Computed values

With a mean-field microkinetic model on optB88-vdW//rev-vdW-DF2 (worse than guessing on published processes), we obtain for thermal ALD of W on W(110) from WCl5, then CH3CH(CH3)OH (doses: 10 Pa for 2 s then 100 Pa for 10 s, with 5 s purges) (remark: this model missed its lab check; no growth of W; that may be false, as this functional puts deposition too far uphill) a net W loading per cycle at T = 100 °C of 0.00 atoms/nm² and a net W loading per cycle at T = 400 °C of 0.00 atoms/nm².